DFT results

According to PET-MAD-S 1.6 (machine-learned potential), the (100) surface of In3Ga2PSb4 (space group Imm2) (8.8 Å film) has a surface energy σ of 0.45 J m-2. According to vdW-DF3-opt1, the (110) facet of GeI3In (space group Cmcm, no. 63) (4.1 Å thin film) (remark: doubtful: it includes the strain energy of another functional's geometry) has a surface energy σ of 0.34 J m-2. According to r2SCAN+SOC, the (001) surface of Y2Pt6Al (space group C2/m) (18.0 Å film) (remark: doubtful: it includes the strain energy of another functional's geometry) has a surface energy σ of 0.97 J m-2. According to SevenNet-0+D3(BJ) (machine-learned potential), the (110) surface of Ba3ZnN2O (space group P4/mmm) (14.4 Å film) has a surface energy σ of 0.45 J m-2. According to HSE06 hybrid DFT, the (10-11) surface of TaCo6Ge6 (space group P6/mmm) (3.7 Å film) (remark: doubtful: it includes the strain energy of another functional's geometry) has a surface energy σ of 1.75 J m-2. At the DFT (PBEsol) level, the (11-20) facet of In5S2SeTe2 (space group R-3m, no. 166) (4.1 Å thin film) shows a surface energy σ of 0.23 J m-2. According to vdW-DF-cx, the (100) facet of C2N3Ti3Zr2 (space group C2/m, no. 12) (4.5 Å thin film) (remark: doubtful: it includes the strain energy of another functional's geometry) has a surface energy σ of 4.29 J m-2. According to DFT (PBEsol), the (010) surface of TaPt (space group Cmcm) (10.4 Å film) has a surface energy σ of 2.41 J m-2.